MACE-MPA-0+D3(BJ) (machine-learned potential) run on calcium zirconate (CaZrO3) (space group R-3, #148) finished: bulk modulus B0 = 121 GPa [experiment: CaZrO3 (GdFeO3-type perovskite, Pnma): bulk modulus 154 GPa (isothermal, from high-pressure compression)]
DFT-r2SCAN run on AlHf2TaO8 (space group I-4, #82) finished: volume = 10.4 A^3/atom
PBE+SOC run on lithium gallium telluride (LiGaTe2), two-dimensional (2D) nanosheet finished: calculated band gap Eg = 0.00 eV
PBE+D3(BJ) run on SnGeGaSb3Se8 (space group Pm) finished: ΔHf = -0.19 eV/atom
WC run on Au2In (space group P63/mmc, #194) finished: ΔHf = -0.10 eV/atom
DFT-PBEsol run on Ta2Mo2Co11Ni (space group Amm2), -2.25% biaxial strain in the (001) plane finished: volume = 11.0 A^3/atom
DFT-PBE run on L21 CuNi2Sn finished: ΔHf = -0.14 eV/atom
DFT-PBE run on YScBN3 (space group P3m1, #156) (remark: without LO-TO splitting) finished: highest optical phonon frequency at Γ = 691 1/cm